C₈H₂₀Cl₂CoN₄O₄ (P1̄) | r2SCAN+rVV10 | nearest neighbours (H–O): 0.98 Å | nearest neighbours (H–C): 1.08 Å | nearest neighbours (N–C): 1.28 Å | nearest neighbours (H–Cl): 2.07 Å | nearest neighbours (N–Co): 2.12 Å
C₂₆H₃₂N₂O₁₃ (C2) | r2SCAN+rVV10 | field gradient Vzz (N): -7.01 ×10²¹ V/m² | field gradient's asymmetry (N): 0.45 | quadrupole coupling size (N): 3.47 MHz | highest NQR line (N): 2.99 MHz
Au1 Ca1 Te3 Y1 (Cmcm) | r2SCAN+rVV10 | band centre from the valence band top (filled shells, Te 5p): -2.85 eV
lithium tantalate (Pnma) | HSE06 hybrid DFT | computed least direct gap: 4.79 eV | computed band gap with spin-orbit coupling: 4.70 eV | computed least direct gap with spin-orbit coupling: 4.70 eV [lab value: LiTaO3 (R3c): smallest direct gap = 4.9 eV (298 K), band gap = 4.7 eV]